With vdW-DF2, we obtain for AlHMe2 adsorbed on bare Mo(110) (intact molecule, surface coverage 0.89 nm^-2) (remark: the same calculation in r2SCAN+rVV10 missed its lab check; partly dissociated, with a bond stretched by over 18%; counts from the monomer, though the vapour can be largely dimers; at best metastable, as a reacted form is lower in r2SCAN+rVV10) an adsorption energy, negative when adsorption is favourable of -1.62 eV.
With RPBE-D3//r²SCAN+rVV10, we obtain for propane adsorbed on α-cristobalite SiO2(101) with 4.9 single silanols per nm² (intact molecule, surface coverage 0.61 nm^-2) (remark: the same calculation in r2SCAN+rVV10 missed its lab check) an adsorption energy, negative when adsorption is favourable of -0.30 eV.
With HSE06-D3//r²SCAN+rVV10, we obtain for EtSH adsorbed on amorphous HfO2 with 6.7 OH per nm² (coverage 0.84 per nm², intact) (remark: not checked against measurements; one small patch, and a learned potential made the glass) an adsorption energy, negative when adsorption is favourable of -1.07 eV.
Calculations on AlMe2Cl adsorbed on fluorinated bixbyite In2O3(111), with 3.4 bridging F per nm² (intact molecule, surface coverage 0.56 nm^-2) with RPA@PBEsol//r²SCAN+rVV10 (remark: not checked against measurements; counts from the monomer, though the vapour can be largely dimers; at best metastable, as a reacted form is lower in r2SCAN+rVV10) yield an adsorption energy, negative when adsorption is favourable of -2.07 eV.
Calculations on PCl<sub>3</sub> on the bare iridium (111) surface (intact molecule, surface coverage 0.98 nm^-2) with vdW-DF2 (remark: the same calculation in r2SCAN+rVV10 missed its lab check; at best metastable, as a reacted form is lower in r2SCAN+rVV10) yield an adsorption energy, negative when adsorption is favourable of -1.27 eV.
Calculations on adsorbed CO on Si(111):CH<sub>3</sub> with every surface Si site bearing one CH<sub>3</sub> (intact molecule, surface coverage 0.87 nm^-2) with rev-vdW-DF2//r²SCAN+rVV10 (remark: not checked against measurements) yield an adsorption energy, negative when adsorption is favourable of -0.08 eV.
With r²SCAN+rVV10, we obtain for atomic F adsorbed on 4H-SiC(0001), with one H on each top Si atom (θ = 1.02 nm⁻²) (remark: not checked against measurements; at best metastable, as a reacted form is lower in r2SCAN+rVV10; a bond of the surface opens) an adsorption energy, negative when adsorption is favourable of -2.12 eV and an E<sub>ads</sub> (vs. ½ F<sub>2</sub>) of -1.25 eV.
With RPBE//rev-vdW-DF2, we obtain for HCHO on Rh(111) (remark: the same calculation in rev-vdW-DF2 missed its lab check) a surface binding energy of the adsorbate, E<sub>b</sub> (negative if bound) of -0.34 eV and a formation energy relative to CH<sub>4</sub>(g), H<sub>2</sub>O(g) and H<sub>2</sub>(g) of 2.03 eV.
Calculations on AlCl3 adsorbed on bare C(100)-(2×1), symmetric-dimer reconstruction (adsorbed without dissociation, 0.99/nm²) with RPA+rSE@PBEsol//r²SCAN+rVV10 (remark: not checked against measurements; partly dissociated, with a bond stretched by over 18%; counts from the monomer, though the vapour can be largely dimers) yield an adsorption energy, negative when adsorption is favourable of -2.08 eV.
With RPA@PBEsol//r²SCAN+rVV10, we obtain for CF2 adsorbed on TiN(111), with a full layer of NH in the places of the next N (coverage 1.08 per nm², intact) (remark: not checked against measurements; an idealized termination; at best metastable, as a reacted form is lower in r2SCAN+rVV10) an adsorption energy, negative when adsorption is favourable of -1.03 eV.
With r²SCAN+rVV10//rev-vdW-DF2, we obtain for cyclo[CH2CH2CH2CH2CH2CH2] adsorbed on Mo/N-terminated β-Mo2N(001) (remark: the same calculation in rev-vdW-DF2 missed its lab check) a surface binding energy of the adsorbate, E<sub>b</sub> (negative if bound) of -0.82 eV and an energy of formation from CH<sub>4</sub>(g) and H<sub>2</sub>(g) of 3.52 eV.
Calculations on CO adsorbed on the silicon-terminated (112) face of tetragonal MoSi<sub>2</sub> already covered with 2.4 chlorine atoms per square nanometer (slab cell with a surface area of 1.65 nm²) with RPBE//rev-vdW-DF2 (remark: the same calculation in rev-vdW-DF2 missed its lab check on clean surfaces) yield a surface binding energy of the adsorbate, E<sub>b</sub> (negative if bound) of -0.49 eV.
With rev-vdW-DF2//r²SCAN+rVV10, we obtain for HNEtMe adsorbed on hydroxylated monoclinic ZrO2(-111), with 4.5 bridging OH per nm² (intact molecule, surface coverage 0.75 nm^-2) (remark: not checked against measurements) an adsorption energy, negative when adsorption is favourable of -1.20 eV.
Calculations on benzene adsorbed on bare Cu(111) (intact molecule, surface coverage 1.14 nm^-2) with r²SCAN+rVV10 (remark: this method missed its lab check) yield an adsorption energy, negative when adsorption is favourable of -0.79 eV.
With r²SCAN+rVV10//rev-vdW-DF2, we obtain for AlH<sub>2</sub>Cl adspecies on the Al termination of Al<sub>3</sub>Ta(110) (remark: the same calculation in rev-vdW-DF2 missed its lab check) a surface binding energy of the adsorbate, E<sub>b</sub> (negative if bound) of -2.39 eV and a ΔE<sub>f</sub> (vs. Al(s), HCl(g), H<sub>2</sub>(g)) of -2.49 eV.
Calculations on SiMe2(NMe2)2 adsorbed on a free monolayer of WSe2 (coverage 0.66 per nm², intact) with ωB97M-V//r²SCAN+rVV10 (remark: not checked against measurements) yield an adsorption energy, negative when adsorption is favourable of -0.65 eV.